First-principles data

Al9Ir4Sc11 in Cmmm | r2SCAN meta-GGA | theoretical VBM–CBM gap 0.0 eV
Zn5Ag2Ba5 in C2/m | r2SCAN meta-GGA | Ba 5d partial density of states at the Fermi level per eV per Ba atom 0.97 | Ag 4d partial density of states at the Fermi level per eV per Ag atom 0.030 | Zn 3d partial density of states at the Fermi level per eV per Zn atom 0.004
Al4Au4Sr3 in Immm | r2SCAN meta-GGA | color coordinate L* 76 | a* coordinate in CIELAB color space 4 | CIELAB b* (+ yellow, − blue) 5 | colour coordinate C* (CIELAB) 6
PdAu3In2 in C2/m | r2SCAN meta-GGA | ε2^inter(3 eV) 8.9 | ε2^inter(5 eV) 5.4